Formula & System & Theory & Remark & Result \\
\hline
gaseous Os(PF3)5 & - & ωB97M-V//PBE0-D3(BJ) & - & multiplicity of the most stable spin state 1 \\
Hf$_{0.5}$Zr$_{0.5}$O$_2$, antipolar o-phase (Pbca), Y on 6.25% of cation sites, 1.56% of O sites vacant for charge compensation and another 3.12% of O sites vacant without compensation & stress-free, one quasi-random Hf15Zr15Y2O61 cell & r2SCAN+rVV10 & - & mean net Bader charge of Y 2.19 e; mean net Bader charge of Hf 2.67 e; mean net Bader charge of Zr 2.58 e; mean net Bader charge of O -1.36 e \\
CH$_2$CH_ad → C$_2$H$_2$_ad + H_ad on the (010) facet of ScSi terminated by both Sc and Si (axis lengths c < a < b) & - & harmonic transition-state theory on optB88-vdW//rev-vdW-DF2 & the same calculation in rev-vdW-DF2 missed its lab check on barriers & log10(k$_f$/s⁻¹) at 200 °C 0.7; log10(k$_f$/s⁻¹) at 300 °C 2.7; log10(k$_f$/s⁻¹) at 400 °C 4.1 \\
HfO$_2$(001) (monoclinic, aminated, 3.8 bridging NH$_2$ + 3.8 bridging OH per nm²) & - & r2SCAN ΔSCF on r2SCAN+rVV10 geometries & its lab check passed, but had no case like this; the surface is metastable, as it has a lower form; its calibration, in a metal, may not carry over & Hf 4f7/2 core ionization energy at an interior site around 5 Å deep (from the vacuum level, calibrated to one experimental peak) 20.80 eV \\